Simulation summary

[r2SCAN+U] scheelite-type NaCeMo2O8 (No. 82): shear modulus of elasticity = 33 GPa, Young's modulus = 86 GPa
[r2SCAN] TiV8W3 (No. 156): shear modulus of elasticity = 85 GPa, Young's modulus = 227 GPa
[r2SCAN] MgCu5 (No. 216): shear modulus of elasticity = 46 GPa, Young's modulus = 123 GPa
[r2SCAN] Mg7MoBe8Si16P32 (No. 82): shear modulus of elasticity = 52 GPa, Young's modulus = 131 GPa
[r2SCAN] MnTaO4 (No. 109): shear modulus of elasticity = 90 GPa, Young's modulus = 235 GPa
[r2SCAN+rVV10] PmAg3Te3 (No. 148): shear modulus of elasticity = 14 GPa, Young's modulus = 39 GPa
[r2SCAN] Hf2Ti3C4 (No. 12): shear modulus of elasticity = 154 GPa, Young's modulus = 369 GPa
[r2SCAN+rVV10] LaMg3Sb3 (No. 148): shear modulus of elasticity = 27 GPa, Young's modulus = 66 GPa
[r2SCAN] YPd3Zn2 (No. 194): shear modulus of elasticity = 35 GPa, Young's modulus = 96 GPa
[r2SCAN+rVV10] La11Ni4Ag9 (No. 65): shear modulus of elasticity = 18 GPa, Young's modulus = 50 GPa
[r2SCAN+rVV10] ZnAlON (No. 31): shear modulus of elasticity = 85 GPa, Young's modulus = 221 GPa
[r2SCAN] NdNiGa2 (No. 65): shear modulus of elasticity = 55 GPa, Young's modulus = 140 GPa
[r2SCAN] Sc2VIr5B2 (No. 127): shear modulus of elasticity = 121 GPa, Young's modulus = 313 GPa
[r2SCAN] NaGeTaO5 (No. 15): shear modulus of elasticity = 53 GPa, Young's modulus = 133 GPa
[r2SCAN+rVV10] Sc2PCl2 (No. 164): shear modulus of elasticity = 24 GPa, Young's modulus = 59 GPa
[r2SCAN+D4] α-ZrNI (Pmmn): shear modulus of elasticity = 26 GPa, Young's modulus = 62 GPa
[r2SCAN+U] BaMn23F48 (P1): shear modulus of elasticity = 24 GPa, Young's modulus = 64 GPa
[r2SCAN] ScWSi (No. 62): shear modulus of elasticity = 101 GPa, Young's modulus = 251 GPa
[LDA] Hg4CdSe5 (No. 119): shear modulus of elasticity = 15 GPa, Young's modulus = 42 GPa
[r2SCAN] Sc2SeS2 (No. 70): shear modulus of elasticity = 39 GPa, Young's modulus = 97 GPa
[r2SCAN+rVV10] ScAlB4 (No. 191): shear modulus of elasticity = 141 GPa, Young's modulus = 344 GPa
[r2SCAN+rVV10] La2Ni2Cd (No. 65): shear modulus of elasticity = 22 GPa, Young's modulus = 59 GPa
[r2SCAN] ZrTiIr (Pnma): shear modulus of elasticity = 50 GPa, Young's modulus = 136 GPa
[r2SCAN+U] CoIn7V8O28 (No. 1): shear modulus of elasticity = 41 GPa, Young's modulus = 110 GPa